DFT results

With DFT (PBEsol), we obtain for the (10-10) facet of trigonal Ni3Pt2Co [P-3m1, trigonal] (slab thickness = 6.8 Å) a magnetic moment per atom of 0.8 μ_B/atom. With DD-r²SCANH, we obtain for rhombohedral In7P3As4 [R3, rhombohedral] a computed largest energy gap near the Fermi level of 0.945 eV and a computed energy of the lowest unoccupied state relative to the highest occupied state of 0.945 eV. With hybrid DFT (HSE06), we obtain for monoclinic Sn2Si5C4Ge3 [Cm, monoclinic] a DOS within ~0.4 eV of E_F of 0.088 states/eV per atom. With DFT (PBEsol), we obtain for tetragonal AlIr2HfSr [I-4m2, tetragonal] a formation energy from the elements of -0.7 eV/atom. Calculations on orthorhombic Ru4TiSiGe2 [Pmmm, orthorhombic] with DFT (r2SCAN) yield a bulk modulus B_0 of 247 GPa. With DFT-LDA, we obtain for the (110) facet of tetragonal Ir2TaTi [P4/mmm, tetragonal] (slab thickness = 6.1 Å) (remark: doubtful: it includes the strain energy of another functional's geometry) a surface formation energy of 2.9 J/m2. Calculations on a neutral V(Au) center in cubic AuHf3N [Pm-3m, cubic] (40 atoms per supercell) with DFT (PBEsol) yield a DOS within ~0.4 eV of E_F of 0.587 states/eV per atom. Calculations on the (100) facet of orthorhombic Rb4CsBr5 [Immm, orthorhombic] (slab thickness = 9.8 Å) with DFT (PBEsol) yield an electron affinity of 1.6 eV. Calculations on Cu substituting for Ir in IrO2 [P42/mnm] (1 in 16) with DFT (PBEsol) (remark: doubtful) yield an energy of substitution of 0.9 eV. Calculations on a Hf(Bi) center in rhombohedral BiScSb2Te6 [R3m, rhombohedral] (1/4 substitution) with RS-DDH yield a computed largest energy gap near the Fermi level of 0.520 eV, a computed energy of the lowest unoccupied state relative to the highest occupied state of 0.000 eV, a net spin magnetic moment per cell of 1 μB and a highest spin moment of any atom of 0.274 μB. With DD-RSH-CAM, we obtain for an As(Mg) center in rock-salt magnesium oxide (1/27 substitution) a computed largest energy gap near the Fermi level of 3.773 eV, a computed energy of the lowest unoccupied state relative to the highest occupied state of 2.186 eV, a net spin magnetic moment per cell of 1 μB and a highest spin moment of any atom of 0.398 μB. Measurements on undoped MgO (magnesia, Fm-3m) find a band gap of 7.8 eV. Calculations on Cs2AsTe3 [P21/c] with GW (G0W0 from r²SCAN) yield a computed largest energy gap near the Fermi level of 1.922 eV and a computed energy of the lowest unoccupied state relative to the highest occupied state of 1.922 eV. Calculations on rhombohedral CuRb3Cs2Sb2 [R3m, rhombohedral] with DFT (PBEsol) yield a formation energy from the elements of -0.4 eV/atom. With r²SCAN+D3(BJ), we obtain for a neutral O(i) center in hexagonal VMo2WS8 [P-6m2, hexagonal] (pure-element reservoirs, 36-atom supercell) a formation energy E_f of 1.0 eV. With AK13, we obtain for a neutral P(i) center in rhombohedral Al3Ga4P3As4 [R3m, rhombohedral] (42 atoms per supercell) (remark: doubtful) a net spin magnetic moment per cell of 0.335 μB and a highest spin moment of any atom of 0.053 μB. With DFT (r2SCAN), we obtain for a neutral V(Mg) center (site 3 of 3) in tetragonal Y4Mg5Sr [P4/mmm, tetragonal] (40 atoms per supercell) a DOS within ~0.4 eV of E_F of 0.986 states/eV per atom.